Task: estimate the AM05 result for tin at the germanium position (next to 6 Cu and 3 Rh) in hexagonal CuGeRh (P-62m, no. 189) (1-in-9 replacement).
Answer: mean density of states in a window of roughly ±0.4 eV centred on E_F 0.284 states/eV per atom